Calculated properties

PBEsol predicts that the band of the Hf-N stretch of N bonded to two C and Hf (mixed with the rock of CH3 bonded to N; symmetric N-C stretch of CH3 bonded to N; the higher in wavenumber of 2 such; one mode per cell) at the reacting site after the step HfCp(NMe2)3 → Hf(C5H5)(NMe2)2* + NMe2* on bare buckled-dimer Si(100)-p(2×2) surface (simulation cell of 1.2 nm²) (remark: not checked against measurements; the product may have lower forms; rough, from few k-points) has an integrated IR absorption intensity per cell, summed over both in-plane polarisations of 8.4 km/mol.
rev-vdW-DF2 predicts that the band of the rock of CH3 bonded to Si (mixed with the antisymmetric Si-C stretch of CH3 bonded to Si; the 2nd highest in wavenumber of 3 such; 2 modes per cell) at the reacting site after the step O-H* + SiMe3(NMe2) → O-SiMe3* + HNMe2 on hydroxylated α-Al2O3(1-102) surface with 4.1 terminal and 4.1 bridging OH groups per nm² (simulation cell of 1.2 nm²) (remark: not checked against measurements; the product may have lower forms) has an IR band intensity per simulation cell (electric field along the surface normal) of 2.1 km/mol.